Computed values

According to r²SCAN+rVV10, one Pt adatom at the triangular-microfaceted B step of the Au(111) surface (remark: this method missed its lab check on barriers; the adatom is metastable, as it's lower once it enters or rearranges the surface) has an activation energy for adatom hopping on the upper terrace of 0.121 eV, a hop barrier for an adatom attached at the step's foot, moving along the step of 0.641 eV, a hopping barrier for interlayer transport down the step, measured from the upper-edge site of 0.785 eV, a step-edge (Ehrlich–Schwoebel) barrier for interlayer hopping, descent saddle minus terrace saddle of 0.439 eV, a descent saddle-point energy for the exchange mechanism, relative to the upper-edge adsorption site of 0.179 eV and an Ehrlich–Schwöbel barrier via atomic exchange (saddle-point energy at the step minus that on the terrace) of -0.166 eV.
At the DFT (PBEsol) level, a single Ru adatom at an A step (with a square microfacet) of Hf(0001) (remark: the same calculation in r2SCAN+rVV10 missed its lab check on barriers) shows an activation energy for adatom hopping on the upper terrace of 0.411 eV, a hop barrier for an adatom attached at the step's foot, moving along the step of 0.875 eV, a hopping barrier for interlayer transport down the step, measured from the upper-edge site of 0.529 eV, a step-edge (Ehrlich–Schwoebel) barrier for interlayer hopping, descent saddle minus terrace saddle of -0.040 eV, a descent saddle-point energy for the exchange mechanism, relative to the upper-edge adsorption site of 0.418 eV and an Ehrlich–Schwöbel barrier via atomic exchange (saddle-point energy at the step minus that on the terrace) of -0.151 eV.
At the r²SCAN+rVV10 level, a single Hf adatom at a square-microfacet (A-type) step on the Al(111) surface (remark: this method missed its lab check on barriers; the adatom is metastable, as it's lower once it enters or rearranges the surface; it may sink or react before it hops) shows an activation energy for adatom hopping on the upper terrace of 0.113 eV and a hop barrier for an adatom attached at the step's foot, moving along the step of 0.325 eV.
At the r²SCAN+rVV10 level, a single Co adatom at an A step (with a square microfacet) of Re(0001) (remark: this method missed its lab check on barriers; functionals disagree on its spin) shows an activation energy for adatom hopping on the upper terrace of 0.260 eV, a hop barrier for an adatom attached at the step's foot, moving along the step of 0.785 eV, a hopping barrier for interlayer transport down the step, measured from the upper-edge site of 0.484 eV, a step-edge (Ehrlich–Schwoebel) barrier for interlayer hopping, descent saddle minus terrace saddle of 0.410 eV, a descent saddle-point energy for the exchange mechanism, relative to the upper-edge adsorption site of 0.553 eV and an Ehrlich–Schwöbel barrier via atomic exchange (saddle-point energy at the step minus that on the terrace) of 0.479 eV.